First-principles data

Task: estimate the HSEsol result for cubic RuRh$_{3}$ (Pm$\bar{3}$m).
Answer: density of states within about 0.4 eV of the Fermi energy 0.888 states/eV per atom

Q: What does SCAN give for trigonal Hf$_{2}$Ta$_{3}$MoC$_{6}$ (P$\bar{3}$m1)?
A: The density of states within about 0.4 eV of the Fermi energy is 0.319 states/eV per atom.

Task: estimate the r2SCAN-L result for Cu3AsSe3S (R3m).
Answer: density of states within about 0.4 eV of the Fermi energy 0.507 states/eV per atom and mixing energy relative to Cu$_{3}$AsS$_{4}$ and Cu$_{3}$AsSe$_{4}$ in the P$\bar{4}$3m structure 3.454 meV/atom

Task: estimate the HSE result for NbWRuNi (P-1).
Answer: density of states within about 0.4 eV of the Fermi energy 0.575 states/eV per atom

Task: estimate the GGA-PBEsol result for orthorhombic Pb$_{3}$Si$_{3}$Ge$_{2}$ (Pmm2).
Answer: density of states within about 0.4 eV of the Fermi energy 0.235 states/eV per atom, highest zone-center phonon frequency of the computed cell 350.2 cm^-1 and mixing energy relative to Pb$_{3}$Ge$_{5}$ and Pb$_{3}$Si$_{5}$ in the Pmm2 structure 20.78 meV/atom

Q: What does HISS+SOC give for La2CoNiSe6 (R-3)?
A: The density of states within about 0.4 eV of the Fermi energy is 0.198 states/eV per atom.

Q: What does r²SCAN give for tetragonal Ti$_{4}$Cr$_{4}$CN$_{3}$ (I4mm)?
A: The density of states within about 0.4 eV of the Fermi energy is 0.504 states/eV per atom, the highest zone-center phonon frequency of the computed cell is 665.6 cm^-1 and the mixing energy relative to TiCrN and TiCrC in the P4/nmm structure is -0.903 meV/atom.

Q: What does r²SCAN give for orthorhombic BaCa$_{3}$ZnAg (Imm2)?
A: The density of states within about 0.4 eV of the Fermi energy is 0.836 states/eV per atom, the highest zone-center phonon frequency of the computed cell is 180.0 cm^-1 and the mixing energy relative to BaCa$_{3}$Zn$_{2}$ and BaCa$_{3}$Ag$_{2}$ in the P4mm structure is 5.786 meV/atom.

Q: What does GGA-PBEsol give for tetragonal Ga$_{2}$SbTe$_{4}$ (I4/m)?
A: The density of states within about 0.4 eV of the Fermi energy is 0.510 states/eV per atom and the highest zone-center phonon frequency of the computed cell is 217.8 cm^-1.

Q: What does optB86b-vdW give for monoclinic V$_{3}$Zn$_{6}$Al$_{2}$Ga (C2/m) ((001) plane strained biaxially by -2.25%, remaining dimensions unchanged)?
A: The density of states within about 0.4 eV of the Fermi energy is 0.371 states/eV per atom.

Q: What does r²SCAN give for orthorhombic TiTa$_{2}$Ge$_{6}$ (C222)?
A: The density of states within about 0.4 eV of the Fermi energy is 0.293 states/eV per atom.

Task: estimate the r2SCAN+SOC result for monoclinic Al$_{2}$In$_{2}$PAs$_{3}$ (C2/m).
Answer: density of states within about 0.4 eV of the Fermi energy 0.386 states/eV per atom and mixing energy relative to In$_{4}$PAs$_{3}$ and Al$_{4}$PAs$_{3}$ in the C2/m structure 30.23 meV/atom

Task: estimate the OFR2 result for trigonal In$_{6}$N$_{3}$PAs$_{2}$ (P31m) (4 GPa).
Answer: density of states within about 0.4 eV of the Fermi energy 0.138 states/eV per atom

Task: estimate the HISS result for tetragonal Sc$_{2}$PN (P4/mmm).
Answer: density of states within about 0.4 eV of the Fermi energy 0.026 states/eV per atom and highest zone-center phonon frequency of the computed cell 475.6 cm^-1

Q: What does HSE06+D3(BJ) give for orthorhombic NbPtMo$_{2}$Se$_{8}$ (Pmm2)?
A: The density of states within about 0.4 eV of the Fermi energy is 0.377 states/eV per atom.

Task: estimate the GGA-PBEsol result for C40 VSi2 (P6222).
Answer: density of states within about 0.4 eV of the Fermi energy 0.471 states/eV per atom and highest zone-center phonon frequency of the computed cell 426.6 cm^-1

Task: estimate the GGA-PBEsol result for monoclinic NbV$_{3}$Au$_{4}$Al$_{4}$ (C2/m) (remark: not the ground state).
Answer: density of states within about 0.4 eV of the Fermi energy 0.883 states/eV per atom, spin polarization P close to the Fermi level 21.48 %, highest zone-center phonon frequency of the computed cell 339.7 cm^-1, largest atomic spin magnetic moment 1.604 μB and mixing energy relative to NbAuAl and VAuAl in the P63/mmc structure -2.098 meV/atom

Task: estimate the HSE result for orthorhombic WPd$_{3}$ (Fmmm).
Answer: density of states within about 0.4 eV of the Fermi energy 0.476 states/eV per atom and highest zone-center phonon frequency of the computed cell 255.1 cm^-1

Q: What does vdW-DF3-opt1 give for Ni3AgAu2In6 (R-3) (+4.5% biaxial strain in the (0001) plane)?
A: The density of states within about 0.4 eV of the Fermi energy is 0.490 states/eV per atom.

Task: estimate the MS-PBEl result for trigonal Pb$_{2}$SiC$_{3}$ (P3m1).
Answer: density of states within about 0.4 eV of the Fermi energy 0.112 states/eV per atom

Q: What does MS-PBEl give for orthorhombic HfGaAl$_{2}$ (Fmmm)?
A: The density of states within about 0.4 eV of the Fermi energy is 0.302 states/eV per atom.

Task: estimate the r²SCAN result for tetragonal Fe$_{4}$Pd$_{6}$ZnAg (I4/mmm).
Answer: density of states within about 0.4 eV of the Fermi energy 0.594 states/eV per atom, spin polarization P close to the Fermi level -61.25 %, highest zone-center phonon frequency of the computed cell 249.5 cm^-1, largest atomic spin magnetic moment 3.340 μB and mixing energy relative to Fe$_{2}$Pd$_{3}$Zn and Fe$_{2}$Pd$_{3}$Ag in the P4/mmm structure 7.885 meV/atom

Q: What does SOGGA give for orthorhombic TiTaMnRu (Cmm2)?
A: The density of states within about 0.4 eV of the Fermi energy is 0.320 states/eV per atom.

Q: What does r²SCAN give for tetragonal W$_{3}$Li$_{2}$ (I4/mmm)?
A: The density of states within about 0.4 eV of the Fermi energy is 0.797 states/eV per atom and the highest zone-center phonon frequency of the computed cell is 435.7 cm^-1.

Task: estimate the rSCAN result for trigonal Sr$_{3}$TiAl$_{2}$O$_{9}$ (P$\bar{3}$m1) (+1% (0001) biaxial strain).
Answer: density of states within about 0.4 eV of the Fermi energy 0.546 states/eV per atom

Q: What does GGA-PBEsol give for cubic TaO (Fm$\bar{3}$m)?
A: The density of states within about 0.4 eV of the Fermi energy is 0.644 states/eV per atom.

Task: estimate the HISS result for trigonal VTa$_{4}$TiC$_{6}$ (P$\bar{3}$m1).
Answer: density of states within about 0.4 eV of the Fermi energy 0.271 states/eV per atom

Task: estimate the AM05 result for monoclinic Nb$_{4}$VCrC$_{2}$N$_{4}$ (Cm).
Answer: density of states within about 0.4 eV of the Fermi energy 0.385 states/eV per atom and mixing energy relative to Nb$_{2}$VCN$_{2}$ and Nb$_{2}$CrCN$_{2}$ in the Amm2 structure -7.724 meV/atom

Task: estimate the optB88-vdW result for AlB2-type MnB$_{2}$ (applied [0001]–[11$\bar{2}$0] shear of +2.25%).
Answer: density of states within about 0.4 eV of the Fermi energy 0.283 states/eV per atom, largest atomic spin magnetic moment 2.275 μB, ΔE vs. the undeformed cell 1.499 meV/atom and shear stress 2.787 GPa
Measurements on unstrained MnB2 (P6/mmm) find an ordered moment of 2.6 μB (for Mn, 77 K).

Q: What does HSE give for W2NbMo (P-1)?
A: The density of states within about 0.4 eV of the Fermi energy is 0.335 states/eV per atom and the mixing energy relative to WMo and WNb in the P21/m structure is -62.43 meV/atom.

Task: estimate the WC result for tetragonal TiAg$_{3}$ (I4/mmm).
Answer: density of states within about 0.4 eV of the Fermi energy 0.881 states/eV per atom, spin polarization P close to the Fermi level 17.85 % and largest atomic spin magnetic moment 0.481 μB

Q: What does GGA-PBEsol give for tetragonal Y$_{3}$InZn$_{2}$ (P4/mmm)?
A: The density of states within about 0.4 eV of the Fermi energy is 0.775 states/eV per atom and the highest zone-center phonon frequency of the computed cell is 182.1 cm^-1.